DFT results

DFT (r2SCAN) gives Fe2Pt intermetallic (space group I4/mmm) (face: (0 0 1)) a mean specific surface energy of the Wulff polyhedron of 1.95 J m⁻², a flatness of the minimum-surface-energy crystal shape of 1, a degree of elongation of the equilibrium particle shape of 1.039, a particle sphericity from the Wulff construction of 0.94, an energy of formation for a particle 5 nanometres in size of 0.004 eV per atom and an area fraction of {001} facets in the Wulff shape of 3 %.